Q: What does r²SCAN+rVV10 give for K3As7 (P63)?
A: The mean atomic volume is 33 A^3/atom.

Q: What does optB86b-vdW give for BaPdS₂ (Cmcm)?
A: The mean atomic volume is 25 A^3/atom.

Q: What does PBE0 give for F₈Pb₃Sr (Pm)?
A: The computed Eg^dir is 6.71 eV, the density is 7.41 g/cc and the ΔE vs. competing phases is 27 meV/atom.

Task: estimate the r2SCAN meta-GGA result for ordered Rb₀.₅Li₀.₅Br (I4̄2d).
Answer: density 3.29 g/cc, ΔE vs. competing phases 37 meV/atom and cohesive energy 3.08 eV per atom

Task: estimate the PBEsol+DMFT at 600 K result for FeNa₂O₃ (C2) (double counting: following, kelvin: 600).
Answer: magnetic-ion share of the DOS at whichever edge of that gap has the smaller share 4 %

Task: estimate the r2SCAN meta-GGA result for FeRhS₄ (P2₁/c).
Answer: largest atom-resolved magnetic moment 0.49 μ_B, volume magnetization μ0M 0.12 T, absolute DOS spin polarization at EF 71 % and energy change from FM to the most stable non-FM ordering 12 meV per magnetic atom

Task: estimate the r²SCAN+U result for Ba14Mn15GeO35 (F23).
Answer: mean atomic volume 17 A^3/atom

Q: What does r2SCAN meta-GGA give for Al₂BeC₂ (Pnma)?
A: The mean atomic volume is 10 A^3/atom.

Task: estimate the r2SCAN meta-GGA result for AlCdGaTe₄ (Pc).
Answer: density 5.17 g/cc, ΔE vs. competing phases 7 meV/atom and cohesive energy 2.89 eV per atom

Q: What does HSEsol give for ordered Mg₀.₆Hg₀.₄Se (I4̄m2)?
A: The computed bandgap is 1.4 eV.

Q: What does r2SCAN meta-GGA give for CaCuHgF7 (R-3)?
A: The heat of formation is -2.3 eV per atom.

Task: estimate the r²SCAN+U fit to orders result for cubic F₃NiRb (Pm3̄m).
Answer: magnon bandwidth W from a fit to the energies of magnetic configurations 61 meV, Curie-Weiss temperature from energy mapping -254 K, spin-wave speed c from a spin model fitted to the energies of magnetic orderings 21.7 km s⁻¹ and mean-field T_N from exchange constants fitted to magnetic orderings 236 K
In experiments on F3NiRb (6H, P63/mmc), the Curie-Weiss temperature is -300 K (Curie-Weiss susceptibility fit).